Computed values

[r2SCAN+rVV10] ZnGaAlTe4 in I-4: high-frequency edge of the phonon DOS = 334 1/cm, frequency of the uppermost LO branch as q → 0 = 334 1/cm, phonon band centre = 144 1/cm, Debye temperature Θ_D based on the mean phonon frequency ⟨ω⟩ = 277 K, width of the widest forbidden frequency range between phonon bands = 86 1/cm, zero-point energy correction = 26.9 meV per atom
[r2SCAN] CaAuAs in P63/mmc (remark: may be too low, without LO-TO splitting): high-frequency edge of the phonon DOS = 229 1/cm
[r2SCAN] stannite-type Cu2HgGeS4: high-frequency edge of the phonon DOS = 386 1/cm, frequency of the uppermost LO branch as q → 0 = 381 1/cm, phonon band centre = 192 1/cm, Debye temperature Θ_D based on the mean phonon frequency ⟨ω⟩ = 369 K, width of the widest forbidden frequency range between phonon bands = 58 1/cm, zero-point energy correction = 35.7 meV per atom
[r2SCAN] CdUO4 in Cmmm: high-frequency edge of the phonon DOS = 795 1/cm, frequency of the uppermost LO branch as q → 0 = 795 1/cm, phonon band centre = 298 1/cm, Debye temperature Θ_D based on the mean phonon frequency ⟨ω⟩ = 572 K, width of the widest forbidden frequency range between phonon bands = 0 1/cm, zero-point energy correction = 55.5 meV per atom